At the DFT (r2SCAN) level, W substituting for Al at the Σ5 (310)[001] symmetric tilt grain boundary in L1_2-Al3Sc (substitutional at the most compressed Al site, one solute per 1.06 nm²) (remark: not checked against measurements) shows a segregation energy from a substitutional site in bulk Al3Sc (negative if bound) of 0.09 eV.
At the DFT (r2SCAN) level, Ti on the Al site at the coincidence interface between Al3Sc(111) and O-terminated α-quartz SiO2(0001) (solute substitution for Al at a distance of 0.4 Å from the interface plane, one solute per 0.87 nm², 3:4 surface-cell coincidence, 30° rotation, strain on SiO2 1.7% and 1.7%) (remark: not checked against measurements; an idealized interface, with no sites tried inside the SiO2; the partner has distorted; a lower structure may exist) shows a segregation energy from a substitutional site in bulk Al3Sc (negative if bound) of -0.65 eV.